Calculated properties

ensemble Monte Carlo (on r2SCAN's valleys corrected by HSE06) predicts that ordered Cd0.5Zn0.5GeP2 in I-4, no. 82 has a drop in electron drift velocity from its peak to its value at twice the peak field of 13 %, a maximum electron drift velocity of 0.95 10⁷ cm/s, a field E at which electron vd reaches 90% of v_max of 19 kV/cm, a longitudinal electron mobility (∥ E, Monte Carlo) of 860 cm² V⁻¹ s⁻¹, an average carrier energy for electrons under a 100 kV/cm applied field of 0.224 eV and a transient electron drift velocity averaged over the initial 50 nm at 100 kV/cm of 1.00 10⁷ cm/s.
ensemble Monte Carlo (on r2SCAN's valleys corrected by HSE06) predicts that ordered In0.25Al0.75P in I-42m, no. 121 has a drop in electron drift velocity from its peak to its value at twice the peak field of 13 %, a maximum electron drift velocity of 1.26 10⁷ cm/s, a field E at which electron vd reaches 90% of v_max of 68 kV/cm, a longitudinal electron mobility (∥ E, Monte Carlo) of 440 cm² V⁻¹ s⁻¹, an average carrier energy for electrons under a 100 kV/cm applied field of 0.137 eV and a transient electron drift velocity averaged over the initial 50 nm at 100 kV/cm of 1.26 10⁷ cm/s.
ensemble Monte Carlo (on r2SCAN's valleys corrected by HSE06) predicts that Zn3SeS2 in Imm2, no. 44 has a drop in electron drift velocity from its peak to its value at twice the peak field of 35 %, a maximum electron drift velocity of 1.83 10⁷ cm/s, a field E at which electron vd reaches 90% of v_max of 42 kV/cm, a longitudinal electron mobility (∥ E, Monte Carlo) of 590 cm² V⁻¹ s⁻¹, an electron peak-velocity field of 55 kV/cm and an average carrier energy for electrons under a 100 kV/cm applied field of 0.880 eV.
ensemble Monte Carlo (on r2SCAN's valleys corrected by HSE06) gives AgHgZnInSeS3 in P2221, no. 17 a drop in electron drift velocity from its peak to its value at twice the peak field of 28 %, a maximum electron drift velocity of 1.86 10⁷ cm/s, a field E at which electron vd reaches 90% of v_max of 26 kV/cm, a longitudinal electron mobility (∥ E, Monte Carlo) of 730 cm² V⁻¹ s⁻¹, an electron peak-velocity field of 35 kV/cm and an average carrier energy for electrons under a 100 kV/cm applied field of 1.004 eV.
ensemble Monte Carlo (on r2SCAN's valleys corrected by HSE06) gives Li5MgZnAs3 in Cm, no. 8 a drop in electron drift velocity from its peak to its value at twice the peak field of 17 %, a maximum electron drift velocity of 1.10 10⁷ cm/s, a field E at which electron vd reaches 90% of v_max of 100 kV/cm, a longitudinal electron mobility (∥ E, Monte Carlo) of 160 cm² V⁻¹ s⁻¹, an average carrier energy for electrons under a 100 kV/cm applied field of 0.106 eV and a transient electron drift velocity averaged over the initial 50 nm at 100 kV/cm of 0.95 10⁷ cm/s.
ensemble Monte Carlo (on r2SCAN's valleys corrected by HSE06) gives AgBS2 in I-42d a drop in electron drift velocity from its peak to its value at twice the peak field of 24 %, a maximum electron drift velocity of 1.67 10⁷ cm/s, a field E at which electron vd reaches 90% of v_max of 59 kV/cm, a longitudinal electron mobility (∥ E, Monte Carlo) of 420 cm² V⁻¹ s⁻¹, an electron peak-velocity field of 83 kV/cm and an average carrier energy for electrons under a 100 kV/cm applied field of 0.330 eV.
ensemble Monte Carlo (on r2SCAN's valleys corrected by HSE06) gives ordered BeSn0.5Ge0.5P2 in I-4, no. 82 (remark: with couplings borrowed from higher states) a drop in electron drift velocity from its peak to its value at twice the peak field of 9 %, a maximum electron drift velocity of 1.06 10⁷ cm/s, a field E at which electron vd reaches 90% of v_max of 48 kV/cm, a longitudinal electron mobility (∥ E, Monte Carlo) of 490 cm² V⁻¹ s⁻¹, an average carrier energy for electrons under a 100 kV/cm applied field of 0.169 eV and a transient electron drift velocity averaged over the initial 50 nm at 100 kV/cm of 1.17 10⁷ cm/s.
ensemble Monte Carlo (on r2SCAN's valleys corrected by HSE06) gives zinc-blende indium phosphide a drop in electron drift velocity from its peak to its value at twice the peak field of 37 %, a maximum electron drift velocity of 2.43 10⁷ cm/s, a field E at which electron vd reaches 90% of v_max of 9.5 kV/cm, a longitudinal electron mobility (∥ E, Monte Carlo) of 4100 cm² V⁻¹ s⁻¹, an electron peak-velocity field of 13 kV/cm and an average carrier energy for electrons under a 100 kV/cm applied field of 0.876 eV.
ensemble Monte Carlo (on r2SCAN's valleys corrected by HSE06) gives MgGa2Se2S2 in C2 a drop in electron drift velocity from its peak to its value at twice the peak field of 32 %, a maximum electron drift velocity of 1.47 10⁷ cm/s, a field E at which electron vd reaches 90% of v_max of 63 kV/cm, a longitudinal electron mobility (∥ E, Monte Carlo) of 330 cm² V⁻¹ s⁻¹, an electron peak-velocity field of 86 kV/cm and an average carrier energy for electrons under a 100 kV/cm applied field of 0.278 eV.
ensemble Monte Carlo (on r2SCAN's valleys corrected by HSE06) gives ordered CuBSe1.5S0.5 in C2, no. 5 a drop in electron drift velocity from its peak to its value at twice the peak field of 8 %, a maximum electron drift velocity of 1.24 10⁷ cm/s, a field E at which electron vd reaches 90% of v_max of 28 kV/cm, a longitudinal electron mobility (∥ E, Monte Carlo) of 860 cm² V⁻¹ s⁻¹, an average carrier energy for electrons under a 100 kV/cm applied field of 0.257 eV and a transient electron drift velocity averaged over the initial 50 nm at 100 kV/cm of 1.56 10⁷ cm/s.
ensemble Monte Carlo (on r2SCAN's valleys corrected by HSE06) predicts that ordered Mg0.5Zn0.5S in Pmn21, no. 31 has a drop in electron drift velocity from its peak to its value at twice the peak field of 21 %, a maximum electron drift velocity of 1.86 10⁷ cm/s, a field E at which electron vd reaches 90% of v_max of 92 kV/cm, a longitudinal electron mobility (∥ E, Monte Carlo) of 330 cm² V⁻¹ s⁻¹, an electron peak-velocity field of 130 kV/cm and an average carrier energy for electrons under a 100 kV/cm applied field of 0.192 eV.
ensemble Monte Carlo (on r2SCAN's valleys corrected by HSE06) gives ordered Mg0.125Zn0.875Se in F-43m, no. 216 a drop in electron drift velocity from its peak to its value at twice the peak field of 32 %, a maximum electron drift velocity of 1.85 10⁷ cm/s, a field E at which electron vd reaches 90% of v_max of 27 kV/cm, a longitudinal electron mobility (∥ E, Monte Carlo) of 790 cm² V⁻¹ s⁻¹, an electron peak-velocity field of 34 kV/cm and an average carrier energy for electrons under a 100 kV/cm applied field of 1.130 eV.